[PET-OMAD-S (machine-learned potential)] Ir5Cu2 [Immm, orthorhombic]: Debye temperature from elastic constants = 382.4 K